compound & theory & remark & V_t shift [V] & thickness gain [angstrom] & relative energy per cation (crystalline oxide = 0) [eV] \\
\hline
a-SiO₂/a-HfO₂ (oxide layer: 50% Dy + 50% Gd) & DFT-r2SCAN & a learned potential made the glass & -0.397 & 2.57 & -0.126 \\